compound	space group	theory	average interband ε₂ between 800 and 2500 nm
orthorhombic La3Ge5	Cmcm	DFT (r2SCAN)	31